Simulation summary

We ran r2SCAN+rVV10 shifted to the HSE06 gap on C$_{18}$H$_{12}$ (space group P2$_{1}$/c, No. 14) and found that its refractive index extrapolated to infinite wavelength is 2.10, its ε$_{inf}$ is 4.42, its n(589 nm) is 2.61, its birefringence Δn at long wavelengths is 0.946, its birefringence at a wavelength of 589 nm is 1.919 and its photon energy at which the direct absorption coefficient reaches 1 μm⁻¹ is 2.35 eV. When LaLiCs$_{2}$I$_{6}$ (space group P$\bar{3}$m1, No. 164) is calculated with r2SCAN+rVV10 shifted to the HSE06 gap, the refractive index extrapolated to infinite wavelength is 1.95, the ε$_{inf}$ is 3.80, the n(589 nm) is 2.02, the birefringence Δn at long wavelengths is 0.014, the birefringence at a wavelength of 589 nm is 0.016 and the V$_{d}$ is 18. When BaSO$_{3}$ (space group P2$_{1}$/m, No. 11) is calculated with r2SCAN shifted to the HSE06 gap, the refractive index extrapolated to infinite wavelength is 1.74, the ε$_{inf}$ is 3.04, the n(589 nm) is 1.77, the birefringence Δn at long wavelengths is 0.086, the birefringence at a wavelength of 589 nm is 0.089 and the V$_{d}$ is 52. When PbFeSe$_{2}$O$_{8}$ (space group C2/m, No. 12) is calculated with r2SCAN+U shifted to the HSE06 gap, the refractive index extrapolated to infinite wavelength is 1.89, the ε$_{inf}$ is 3.59, the n(589 nm) is 1.94, the birefringence Δn at long wavelengths is 0.059, the birefringence at a wavelength of 589 nm is 0.062 and the V$_{d}$ is 25. We ran r2SCAN+rVV10 shifted to the HSE06 gap on TcBr$_{2}$ (space group C2/m, No. 12) and found that its refractive index extrapolated to infinite wavelength is 2.35, its ε$_{inf}$ is 5.53, its n(589 nm) is 2.51, its birefringence Δn at long wavelengths is 0.251, its birefringence at a wavelength of 589 nm is 0.329 and its photon energy at which the direct absorption coefficient reaches 1 μm⁻¹ is 2.69 eV. We ran r2SCAN shifted to the HSE06 gap on Cu$_{2}$Sr$_{2}$TeO$_{6}$Br$_{2}$ (space group P2$_{1}$/c, No. 14) and found that its refractive index extrapolated to infinite wavelength is 1.83, its ε$_{inf}$ is 3.36, its n(589 nm) is 1.87, its birefringence Δn at long wavelengths is 0.127, its birefringence at a wavelength of 589 nm is 0.157 and its V$_{d}$ is 26. We ran r2SCAN shifted to the HSE06 gap on CuNaP$_{2}$O$_{7}$ (space group Cc, No. 9) and found that its refractive index extrapolated to infinite wavelength is 1.99, its ε$_{inf}$ is 3.96, its n(589 nm) is 2.38, its birefringence Δn at long wavelengths is 0.147, its birefringence at a wavelength of 589 nm is 0.202 and its photon energy at which the direct absorption coefficient reaches 1 μm⁻¹ is 2.28 eV. When PbCs$_{2}$BrCl$_{3}$ (space group I4mm, No. 107) is calculated with r2SCAN shifted to the HSE06 gap + spin-orbit coupling, the refractive index extrapolated to infinite wavelength is 1.84, the ε$_{inf}$ is 3.39, the n(589 nm) is 1.98, the birefringence Δn at long wavelengths is 0.028, the birefringence at a wavelength of 589 nm is 0.120 and the photon energy at which the direct absorption coefficient reaches 1 μm⁻¹ is 2.35 eV. When Hf$_{2}$NaK$_{3}$O$_{6}$ (space group C2/m, No. 12) is calculated with r2SCAN shifted to the HSE06 gap, the refractive index extrapolated to infinite wavelength is 1.81, the ε$_{inf}$ is 3.27, the n(589 nm) is 1.84, the birefringence Δn at long wavelengths is 0.038, the birefringence at a wavelength of 589 nm is 0.041 and the V$_{d}$ is 46. When GaCo$_{4}$CuS$_{8}$ (space group F$\bar{4}$3m, No. 216) is calculated with r2SCAN shifted to the HSE06 gap, the refractive index extrapolated to infinite wavelength is 3.28, the ε$_{inf}$ is 10.7, the n(589 nm) is 3.94, the photon energy at which the direct absorption coefficient reaches 1 μm⁻¹ is 2.33 eV, the calculated onset–gap separation (E$_{onset}$ − E$_{gap}$) is 0.73 eV and the photon energy at which the direct absorption coefficient reaches 10 μm⁻¹ is 2.38 eV. When Cs2F6GdRb (space group #14) is calculated with r2SCAN shifted to the HSE06 gap, the refractive index extrapolated to infinite wavelength is 1.46, the ε$_{inf}$ is 2.14, the n(589 nm) is 1.47, the birefringence Δn at long wavelengths is 0.002, the birefringence at a wavelength of 589 nm is 0.002 and the V$_{d}$ is 91. We ran r2SCAN+rVV10 shifted to the HSE06 gap on C$_{19}$H$_{19}$NO (space group Cc, No. 9) and found that its refractive index extrapolated to infinite wavelength is 1.75, its ε$_{inf}$ is 3.05, its n(589 nm) is 1.78, its birefringence Δn at long wavelengths is 0.152, its birefringence at a wavelength of 589 nm is 0.171 and its V$_{d}$ is 29. We ran r2SCAN+rVV10 shifted to the HSE06 gap on UKI$_{6}$ (space group C2/m, No. 12) and found that its refractive index extrapolated to infinite wavelength is 2.17, its ε$_{inf}$ is 4.73, its n(589 nm) is 2.49, its birefringence Δn at long wavelengths is 0.047, its birefringence at a wavelength of 589 nm is 0.425 and its photon energy at which the direct absorption coefficient reaches 1 μm⁻¹ is 1.83 eV. We ran r2SCAN+U shifted to the HSE06 gap on MoK$_{3}$F$_{6}$ (space group Fm$\bar{3}$m, No. 225) and found that its refractive index extrapolated to infinite wavelength is 1.46, its ε$_{inf}$ is 2.13, its n(589 nm) is 1.47, its V$_{d}$ is 66, its photon energy at which the direct absorption coefficient reaches 1 μm⁻¹ is 7.23 eV and its calculated onset–gap separation (E$_{onset}$ − E$_{gap}$) is 3.73 eV. When Pa2SeBr8 (space group C2/m) is calculated with r2SCAN+rVV10 shifted to the HSE06 gap, the refractive index extrapolated to infinite wavelength is 2.17, the ε$_{inf}$ is 4.70, the n(589 nm) is 2.93, the birefringence Δn at long wavelengths is 0.332, the birefringence at a wavelength of 589 nm is 1.365 and the photon energy at which the direct absorption coefficient reaches 1 μm⁻¹ is 2.02 eV. We ran r2SCAN shifted to the HSE06 gap on Ag$_{5}$CaF$_{8}$ (space group I$\bar{4}$, No. 82) and found that its refractive index extrapolated to infinite wavelength is 2.07, its ε$_{inf}$ is 4.30, its n(589 nm) is 1.62, its birefringence Δn at long wavelengths is 0.370, its birefringence at a wavelength of 589 nm is 0.156 and its photon energy at which the direct absorption coefficient reaches 1 μm⁻¹ is 1.75 eV.